First-principles data

## Nd3GaO6 (Cmc21)
DFT (r2SCAN) results
valence-band separation Ev1 − Ev2: 0.11 eV

## C12H12Br4N2O4 (C2/c)
r2SCAN+rVV10 results
valence-band separation Ev1 − Ev2: 0.03 eV

## Pb2Bi2Te4S (P-3m1)
r2SCAN+rVV10 results
valence-band separation Ev1 − Ev2: 0.37 eV

## orthorhombic sodium barium strontium arsenide Na4Ba2SrAs4 (Immm)
r2SCAN+rVV10 results
valence-band separation Ev1 − Ev2: 0.08 eV

## Li4BeCl6 (Cc)
DFT (r2SCAN) results
valence-band separation Ev1 − Ev2: 0.00 eV

## rhombohedral SnP2S6 (R3)
r2SCAN+rVV10 results
valence-band separation Ev1 − Ev2: 0.02 eV

## trigonal Cs2PtF6 (cesium hexafluoroplatinate(IV)) (P-3m1)
DFT (r2SCAN) results
valence-band separation Ev1 − Ev2: 0.00 eV

## monoclinic sodium silver gold arsenide Na4AgAuAs2 (C2/m)
DFT (r2SCAN) results
valence-band separation Ev1 − Ev2: 0.08 eV